DFT results

PBE force theorem, Monte Carlo predicts that galaxite (MnAl2O4) (transition: Néel) has a Néel temperature from the magnetic force theorem of 92 K. In the lab, MnAl2O4 (Fd-3m) shows a Néel temperature of 40 K (spinel).